Calculated properties

In2TeSe2 [I41md] by r²SCAN+rVV10 => shear elastic modulus 12 GPa, Young's modulus of elasticity 29 GPa
GaSrLiN<sub>2</sub> [P2<sub>1</sub>/c] by DFT (r2SCAN) => shear elastic modulus 70 GPa, Young's modulus of elasticity 168 GPa
CoNi3Si8 [Pm-3m] by DFT (r2SCAN) => shear elastic modulus 86 GPa, Young's modulus of elasticity 222 GPa
W<sub>3</sub>NbNa<sub>2</sub>K<sub>2</sub>O<sub>12</sub> [Pmm2] by DFT (r2SCAN) => shear elastic modulus 121 GPa, Young's modulus of elasticity 307 GPa